First-principles data

| crystal | theory | remark | result |
|---|---|---|---|
| amorphous Si70Al24La6 oxynitride with 16% N | a learned potential | - | mass density 2.800 g/cm^3; number density 74.55 atoms/nm³; average cation coordination number 4.216 |
| amorphous Zn67Sn33 oxide | r²SCAN+rVV10 | a learned potential made the glass | mass density 6.112 g/cm^3; elastic modulus 115 GPa; average cation coordination number 4.84; mean nearest-neighbour bond distance 2.028 angstrom; ΔE_form -1.66 eV/atom |
| non-crystalline Hf-Sr-O (cation ratio Hf:Sr = 76:24) | r²SCAN+rVV10 | a learned potential made the glass | mass density 8.196 g/cm^3; elastic modulus 117 GPa; average cation coordination number 6.47; mean nearest-neighbour bond distance 2.230 angstrom; ΔE_form -3.66 eV/atom |
| non-crystalline tin gallium germanium oxide (Sn0.61Ga0.32Ge0.07O1.84) | r²SCAN+rVV10 | a learned potential made the glass | mass density 6.151 g/cm^3; elastic modulus 126 GPa; average cation coordination number 5.45; mean nearest-neighbour bond distance 2.009 angstrom; ΔE_form -1.80 eV/atom |
| amorphous Mg50Si36Y14 oxide | a learned potential | - | mass density 3.193 g/cm^3; number density 81.13 atoms/nm³; average cation coordination number 4.839 |
| amorphous Hf51Zr29Lu12Ti8 oxide | r²SCAN+rVV10 | a learned potential made the glass | mass density 7.863 g/cm^3; elastic modulus 144 GPa; average cation coordination number 6.37; mean nearest-neighbour bond distance 2.119 angstrom; ΔE_form -3.68 eV/atom |
| amorphous Fe68P21Si11 | r2SCAN | a learned potential made the glass | mass density 6.746 g/cm^3; mean coordination 11.6; mean nearest-neighbour bond distance 2.537 angstrom; ΔE_form -0.151 eV/atom |
| amorphous Hf68Ti22Sc10 oxide | r²SCAN+rVV10 | a learned potential made the glass | mass density 7.930 g/cm^3; elastic modulus 149 GPa; average cation coordination number 6.33; mean nearest-neighbour bond distance 2.078 angstrom; ΔE_form -3.65 eV/atom |